Computed values

DFT (PBEsol) run on rock-salt TiC [Fm-3m] finished: density of states within about 0.4 eV of the Fermi energy = 0.150 states/eV per atom